GeTiO4 (space group P312, No. 149), (0001) biaxial strain, ε = +0.5%; GGA-PBEsol; calculated band gap 3.96 eV
orthorhombic nickel germanide, -1.5% [100] uniaxial strain; r²SCAN; density of states within about 0.2 eV of the Fermi level 0.306 states/eV per atom